- ilmenite-type MgO3Sn: DFT (PBEsol) average volume per atom 11.3 Å^3/atom
- (1 1 0)-oriented HfO4Zr surface (I4_1/a), t_film = 3.6 Å: DFT-LDA conduction band minimum below the vacuum level 2.78 eV
- HfSe4Sn (P2/m): PBE+D3(BJ) ΔE_f -0.80 eV/atom
- (3 1 1)-oriented Au surface (Fm-3m), t_film = 12.5 Å: DFT-LDA D(E) averaged from about 0.2 eV below to about 0.2 eV above E_F 0.310 states/eV per atom
- TaPtAl2 (Pmc21), (010) surface, 11.3 Å film: DFT (PBEsol) specific surface energy 2.49 J/m2
- (0 0 1)-oriented alpha-Co2Si surface, t_film = 7.0 Å: DFT (PBEsol) total magnetic moment per atom 0.42 μ_B/atom
- C6Hf2NbTa3 (P2/m), substitutional Mo impurity at the Ta site (site 1 of 2), substituted fraction x = 1/6: r2SCAN meta-GGA D(E) averaged from about 0.4 eV below to about 0.4 eV above E_F 0.305 states/eV per atom
- (10-10)-oriented hcp Cu surface (P6_3/mmc), t_film = 6.6 Å: SevenNet-l3i5 (machine-learned potential) specific surface energy 1.40 J/m2; vs measured: Cu (Fm-3m): mean surface energy 1.65 J/m² (solid-vapour)
- Ge4Si3Sn (Cm): r2SCAN meta-GGA average volume per atom 23.1 Å^3/atom
- (1 1 0)-oriented PTa surface (I4_1md), t_film = 4.7 Å: DFT (PBE) workfunction 4.57 eV
- (11-20)-oriented Al3As2Sb surface (P3m1), t_film = 4.1 Å: vdW-DF2 (remark: doubtful: it includes the strain energy of another functional's geometry) specific surface energy 0.50 J/m2
- cubic perovskite CaO3Sn (Pm-3m): MACE-MPA-0 (machine-learned potential) v_L (polycrystal) 7.148 km s⁻¹, transverse wave speed c_T in a polycrystalline solid 4.035 km s⁻¹, Debye temperature from elastic wave velocities 561.8 K; vs measured: CaO3Sn (orthorhombic, Pnma): longitudinal speed of sound 6.97 km/s (polycrystal), transverse speed of sound 4.02 km/s (polycrystal)